First-principles data

Formula  Space group  System  experiment  Functional  Remark  Result
In₂AlGaSe₄  P1, No. 1  (001) plane strained biaxially by +0.8%  -  DFT-PBEsol  -  maximum first-shell bond length around gallium 2.456 Å; lattice strain Δd/d0 of the (001) planes -0.679 %
AlPSeS2  C2/m  -  -  r2SCAN+rVV10  -  theoretical band gap 0.82 eV
TiCu  Pmma, No. 51  -  -  DFT (LDA)  -  total magnetic moment per atom 0.01 μB per atom
SrCa₂O₃  P-3m1, No. 164  -  -  hybrid DFT (HSE06)  -  theoretical min. direct gap 5.276 eV
WZ AlAs  -  -  AlAs (F-43m): formation enthalpy -116.3 kJ/mol (298.15 K)  RPA@r2SCAN  -  ΔHf -0.66 eV/atom
B7P2Bi3Sb2  R3m  -  -  DFT (r2SCAN)  -  density 6.929 g/cc; mean NN distance 2.159 Å; a-axis lattice constant 3.652 Å; lattice constant c 62.76 Å; Bi-site bond length averaged over the 4 nearest neighbours 2.308 Å
D022 TaAl₃  I4/mmm, No. 139  -  band gap 0 eV (metallic, no gap)  SCAN  -  theoretical band gap 0.00 eV
TiWInC  P-6m2  -  -  DFT-PBEsol  -  elastic stiffness c33 300.9 GPa; elastic stiffness c44 105.6 GPa; νH 0.247; speed of sound (longitudinal, polycrystalline) 5.533 km s⁻¹; transverse wave speed cT in a polycrystalline solid 3.205 km s⁻¹; θD from the mean sound velocity 436.0 K
Ag₂Fe₂TeS₃  C2, No. 5  -  -  DFT-PBEsol  not the ground state; doubtful  cell volume per atom 18.8 Å³ per atom
Cd₃Zn₂S₅  I-4m2, No. 119  -  -  BLYP  doubtful: it includes the strain energy of another functional's geometry  ΔHf -0.72 eV/atom
zincblende InP  F-43m, No. 216  (110) plane strained biaxially by -2%  -  Vashishta (force field)  -  min. optical phonon freq. at Γ (imag. as negative) 333.1 cm-1
HfTaZrSi₆  P2, No. 3  -  -  hybrid DFT (HSE06)  -  ΔHf -0.54 eV/atom
Cs₂MgPbSeS₃  Cm, No. 8  -  -  SevenNet-l3i5 (machine-learned potential)  -  ΔHf -0.87 eV/atom
TaNbMo₂  F-43m, No. 216  -  -  DFT (r2SCAN)  -  average DOS within approximately ±0.2 eV of the Fermi level 0.704 states/eV per atom; mean Fermi velocity ⟨vF⟩ 6.738 10⁵ m/s; intraband plasma frequency ωp (isotropic average) 8.025 eV; directionally averaged resistivity–mean free path product 6.672 10⁻¹⁶ Ω m²; energy per atom referenced to the P4/mmm structure 79.34 meV per atom
Zn₃S₂Se  P31m, No. 157  -  -  DFT-PBEsol  -  ΔHf -0.77 eV/atom
Zn₄SSe₂Te  I-42m, No. 121  -  -  r2SCAN+rVV10+SOC  -  effective mass of electrons 0.13 m_0
V₂Ru  P-3m1, No. 164  -  -  MACE-MPA-0 (machine-learned potential)  -  cell volume per atom 13.5 Å³ per atom
NaLiSe  P4/nmm  -  -  DFT-PBEsol  -  min. optical phonon freq. at Γ (imag. as negative) 100.0 cm-1; ⟨ε∞⟩ 4.571; directionally averaged long-wavelength refractive index 2.138; Δn (ne − no) -0.034
Sc₂TiN₂  Immm, No. 71  -  -  DFT-PBEsol  without LO-TO splitting  highest Γ-point phonon frequency 568 cm-1
LaAuPdIn  R3m, No. 160  -  -  DFT (r2SCAN)  -  cell volume per atom 23.2 Å³ per atom
CoPt₃  Pm-3m, No. 221  applied [110]–[001] shear of +2.4%  -  DFT (r2SCAN)  -  min. optical phonon freq. at Γ (imag. as negative) 110.8 cm-1
V₃Ag₂  I4/mmm, No. 139  -  -  DFT-PBEsol  -  bulk modulus B 154 GPa
KCu₂As₂  I4/mmm, No. 139  -  -  DFT (r2SCAN)  -  ΔHf -0.27 eV/atom
MgZn₃S₂Te₂  C2, No. 5  uniaxially strained by -0.8% along [100]  -  hybrid DFT (HSE06)  -  cell volume per atom 24.9 Å³ per atom